Calculated properties

crystal & space group & case & functional & remark & result & observed \\
\hline
Ru$_{5}$Si$_{3}$ & Cmmm, No. 65 & - & r²SCAN & - & density ρ 9.483 g/cm³; average nearest-neighbor distance ⟨d$_{NN}$⟩ 2.518 Å; a-axis lattice constant 6.097 Å; lattice parameter b 8.305 Å; cell length c 4.078 Å; mean distance between the Ru site and its first-shell neighbors 2.681 Å & - \\
CrNSc$_{3}$ & Pm-3m, No. 221 & - & PET-OMat-S (machine-learned potential) & not the ground state & V/N 17.3 Å³ per atom & - \\
BaO$_{3}$Pd & P6$_{3}$/mmc, No. 194 & - & r²SCAN & - & calculated smallest valence-to-conduction band gap at the same k-point 2.063 eV & - \\
Sc2MnNi3 & Cmmm & - & MACE-MPA-0 (machine-learned potential) & - & V/N 14.5 Å³ per atom & - \\
Al$_{2}$GaP$_{3}$ & P3m1, No. 156 & -1.6% [0001] uniaxial strain & GFN1-xTB (tight binding) & without LO-TO splitting & highest phonon wavenumber at q = 0 (without LO–TO splitting) 404 1/cm & - \\
Hf$_{2}$Si$_{4}$TiZr & Pm, No. 6 & - & PBEsol & - & calculated E$_{gap}$ 0.00 eV & - \\
Na2GeMoN4 & I-4 & - & PBEsol & - & hole effective mass m$_{h}$* harmonically averaged over directions 1.896 m_e; Hill-averaged shear modulus G$_{H}$ 39.87 GPa; VRH-averaged elastic modulus E 101.9 GPa; elastic modulus C$_{11}$ 137.1 GPa; elastic modulus C$_{12}$ 35.69 GPa & - \\
Ag$_{2}$Br$_{6}$Te & R-3, No. 148 & R-3 configuration, 33% heteroatomic pairs & r2SCAN+D3(BJ) & - & density ρ 5.577 g/cm³; average nearest-neighbor distance ⟨d$_{NN}$⟩ 2.827 Å; a-axis lattice constant 7.213 Å; cell length c 32.62 Å & - \\
CoIrAl & F-43m & - & r²SCAN & - & formation energy -0.21 eV per atom & - \\
Cd$_{2}$GeN$_{4}$Si & I-42m, No. 121 & (001) biaxial strain, ε = +1.5% & PET-OMAD-S (machine-learned potential) & - & V/N 12.5 Å³ per atom & - \\
AlO$_{6}$Pb$_{2}$Ta & P4/mmm, No. 123 & P4/mmm configuration, 67% heteroatomic pairs & HSE06 & - & ΔE vs. Fm-3m order 41.65 meV/atom & - \\
Li$_{2}$MoNaO$_{4}$ & I-42m, No. 121 & - & PBEsol & - & V/N 11.6 Å³ per atom & - \\
MgTi3Co4 & R-3m & - & r²SCAN & doubtful & V/N 13.2 Å³ per atom & - \\
CrTiF6 & R-3 & - & PBEsol & - & net spin moment 0.50 μB/atom & - \\
Al$_{4}$CdIn$_{2}$La & P4/mmm, No. 123 & - & SevenNet-0 (machine-learned potential) & - & V/N 23.8 Å³ per atom & - \\
Ag$_{2}$Se & Pn-3m, No. 224 & - & r²SCAN & - & hole effective mass m$_{h}$* harmonically averaged over directions 0.793 m_e; elastic modulus C$_{11}$ 40.55 GPa; elastic modulus C$_{12}$ 41.19 GPa; elastic modulus C$_{44}$ -1.29 GPa & Ag2Se (P212121): hole mass = 0.54 m_e \\
AuFe$_{2}$Ta$_{3}$ & P4/mmm, No. 123 & - & HSE06 & doubtful: a missing or small moment may come from starting with too little spin, or none & V/N 15.1 Å³ per atom & - \\
Cd$_{2}$Te$_{5}$Zn$_{3}$ & I-4m2, No. 119 & - & HSE06 & - & calculated smallest valence-to-conduction band gap at the same k-point 1.844 eV & Cd0.4Zn0.6Te (alloy, zinc blende, F-43m): optical gap = 1.7 eV (film, direct; thermally evaporated, annealed at 400 C in Ar, UV-VIS-NIR spectroscopy) \\
BiMnPd$_{5}$ & P4/mmm, No. 123 & up-up-down spin configuration & GAM & - & net spin moment 0.22 μB/atom & - \\
Mn6Fe3Co2Ni & Cm & Cm order with 33% unlike pairs & MACE-MPA-0 (machine-learned potential) & - & ΔE relative to the Cm ordered structure (67% unlike pairs) 1.145 meV/atom & - \\
Ba$_{4}$O$_{2}$SeTe & Amm2, No. 38 & cell parameters taken from Sr$_{4}$O$_{2}$TeSe & r²SCAN & - & average nearest-neighbor distance ⟨d$_{NN}$⟩ 2.652 Å; average of the 2 shortest interatomic distances from the Ba site 2.460 Å & - \\
AlFe & Pnma, No. 62 & - & PBEsol & - & net spin moment 0.92 μB/atom & - \\
NNa$_{9}$Te$_{3}$ & Pm-3m, No. 221 & - & PBEsol & - & ν$_{VRH}$ 0.255; longitudinal wave speed c$_{L}$ in a polycrystal 3.804 km/s; isotropic aggregate V$_{S}$ 2.182 km/s; θ$_{D}$^el 245.5 K & - \\
O$_{8}$Sr$_{3}$Ta$_{2}$ & R-3m, No. 166 & -1% [1-100] uniaxial strain & PBEsol & doubtful: the cells may differ in a second way, such as a distortion that only some of them made, so their differences needn't come from the stated change & hole effective mass m$_{h}$* harmonically averaged over directions 2.234 m_e; strain energy -0.010 meV/atom; uniaxial stress (tension positive) -0.900 GPa & - \\